Task: estimate the HISS result for NbBC (P-6m2, No. 187).
Answer: computed electronic band gap 0.00 eV

Q: What does HSE06 give for MgBe2Zn2S5 (R3m, No. 160)?
A: The computed electronic band gap is 3.94 eV.

Task: estimate the SOGGA result for the (11-20) facet of IrB (P-6m2, No. 187) (10.6 Å slab).
Answer: computed electronic band gap 0.00 eV

Task: estimate the HSE06 result for the (100) facet of FePtPdNi (I-4m2, No. 119) (5.7 Å slab).
Answer: computed electronic band gap 0.00 eV

Q: What does PBEsol give for Ba4Zn2BiSb3 (Cm, No. 8)?
A: The computed electronic band gap is 0.17 eV.

Q: What does HSE06 give for the (100) surface of Cu5Al2Si (I4/mmm) (9.4 Å film)?
A: The computed electronic band gap is 0.00 eV.

Task: estimate the PBEsol result for Ti4CdCu (Pmmn, No. 59).
Answer: computed electronic band gap 0.00 eV

Task: estimate the HISS+SOC result for the (101) facet of Nb2Co (I4/mcm, No. 140) (9.6 Å slab).
Answer: computed electronic band gap 0.00 eV